Computed values

CuAgIn$_{4}$Sn$_{4}$ (space group Amm2) was studied in GGA-PBEsol (remark: doubtful: the cell and its end members may not have kept one structure), where its energy of mixing from AgIn2Sn2 and CuIn2Sn2 in the Fmm2 structure equals 11.16 meV/atom.